Simulation summary

We ran PBE+U on TlMnTaO₄ (thallium manganese tantalum oxide) (P4₃22) and found that its volume is 15 Å³ per atom.
When Au8 O3 S1 (P-42m) ((001)-plane biaxial strain: -0.8%) is calculated with DFT (PBEsol), the electron effective mass is 0.59 electron masses.
We ran DFT (PBE) on Hf₂ZrCrC₄ (hafnium zirconium chromium carbide) (C2/m) and found that its mean distance from the Cr site to its 6 nearest neighbours is 2.211 Å.
We ran rev-vdW-DF2 on C5 Pb1 Si5 Sn1 (P3m1) and found that its density of states within about 0.4 eV of the Fermi level is 0.132 states/eV per atom.
In the lab, unstrained C1 Si1 (3C, F-43m) shows a smallest direct gap of 6.0 eV (298 K). When C1 Si1 (Amm2) ((001)-plane biaxial strain: +1%) is calculated with HSE06@PBE, the computed smallest direct gap is 1.085 eV.
In the lab, unstrained Cu3Au (L1_2, Pm-3m) shows a C44 of 68 GPa (single crystal, 298 K). In the lab, unstrained Cu3Au (ordered L1_2, Pm-3m) shows a Debye temperature of 285 K (calorimetric). When L12 Cu₃Au (Pm-3m) (fixed Co₃Au cell) is calculated with DFT (PBEsol), the elastic constant C44 is 104.7 GPa, the Poisson's ratio (Hill average) is 0.358, the longitudinal speed of sound in a polycrystal is 4.936 km/s, the transverse speed of sound in a polycrystal is 2.319 km/s and the elastic Debye temperature is 338.8 K.
We ran r2SCAN meta-GGA on the Rh-Bi compound Rh₂Bi (Fm-3m) and found that its volume is 20 Å³ per atom.
We ran PBE+D3(BJ) on 1T-PtSe2 (P-3m1) (+2.4% biaxial strain in the (0001) plane, other dimensions held) and found that its density of states within about 0.2 eV of the Fermi level is 0.248 states/eV per atom, its energy relative to the unstrained cell is 17.10 meV/atom and its mean in-plane stress, positive in tension is 5.509 GPa.
When MgSnO3 (R3c) (at 5 GPa) is calculated with r2SCAN meta-GGA, the volume is 11 Å³ per atom.
When As2 B1 In1 (R3m) is calculated with HSE06 hybrid DFT, the computed band gap is 0.0 eV.
We ran PET-MAD-S 1.6+D3(BJ) (machine-learned potential) on ScInN₂ (scandium indium nitride) (R-3m) (+1.2% strain applied along the [1-100] axis) (remark: without LO-TO splitting) and found that its highest zone-center phonon is 611 cm⁻¹.
When As1 P1 S3 (C2/m) (fixed AsPSe₃ cell) is calculated with PBE+D3(BJ), the lowest optical phonon at the zone centre (negative if imaginary) is -155.7 cm⁻¹.
When NaAuAs (sodium gold arsenide) (P6₃/mmc) is calculated with WC, the volume is 22 Å³ per atom.
When MnTiO₄ (manganese titanium oxide) (Cmmm) ((100)-plane biaxial strain: +0.8%) is calculated with DFT-LDA, the volume is 10 Å³ per atom.
When ZrSnS2Se2 (P3m1) (-1% uniaxial strain along [1-100]) is calculated with PBE+D3(BJ), the hole mass (harmonic mean over directions) is 0.303 m_e, the energy relative to the unstrained cell is 0.853 meV/atom and the uniaxial stress, positive in tension is -1.126 GPa.
When Ge3 N8 Si3 (R3) is calculated with PET-OMAD-S (machine-learned potential), the shear modulus (Hill average) is 116.1 GPa, the Young's modulus (Hill average) is 296.8 GPa, the elastic constant C11 is 412.3 GPa, the elastic constant C12 is 141.9 GPa, the elastic constant C13 is 113.0 GPa and the elastic constant C33 is 446.0 GPa.